Compound & Symmetry & Theory & Result \\
\hline
SrNiTeO₆ & R3 & r2SCAN+U & net moment 0.0 μB/atom \\
BAsS₃ & P2₁3 & r2SCAN & density 1.97 g/cm³; cohesive energy 3.94 eV/atom \\
K₃Au₃Bi₂ & I4̄3m & r2SCAN+rVV10 & net moment 0.0 μB/atom \\
KPt₄BeAs₂ & P4/mmm & r2SCAN & energy of formation -0.5 eV/atom \\
TaO₂Cl₂ & Cmmm & r2SCAN+rVV10 & energy of formation -2.2 eV/atom \\
Zr₆HgCd & P4/mmm & r2SCAN+rVV10 & energy of formation -0.1 eV/atom \\
La6LuY2Ir & Cmcm & r2SCAN & net moment 0.1 μB/atom \\
Mg₃O(BO₃)Br & R3m & PBE & energy of formation -2.3 eV/atom \\
NaMn2CrO6 & C2/c & PBEsol & volume 12 Å³/atom \\
LaMg2RuO6 & R-3 & r2SCAN+rVV10 & volume 13 Å³/atom \\
SrIBr & Pnma & optB86b-vdW & net moment 0.0 μB/atom \\
BeTe₂ & P4̄2₁m & rev-vdW-DF2 & energy of formation -0.2 eV/atom \\